First-principles data

rubidium copper manganese telluride (RbCuMnTe2) (space group I-4m2, No. 119), -2.4% uniaxial strain parallel to [001] | PBEsol+SOC | magnetic moment 1.00 Bohr magnetons per atom